SevenNet-0 (machine-learned potential) run on SrIn2 (space group Imma) finished: cell volume per atom = 30.6 Å3/atom
HSE06+D3 run on Zr3SSe5 (space group P31m) finished: cell volume per atom = 25.5 Å3/atom